Calculated properties

Q: What does PET-OMAD-S (machine-learned potential) give for AgAlNa4Sn2 (C2/m)?
A: The V/N is 26 Å3/atom.

Q: What does GLLB-SC give for Cd3Se4Zn (P3m1) (+3% shear strain between [11-20] and [1-100])?
A: The conduction-band effective mass is 0.10 mₑ.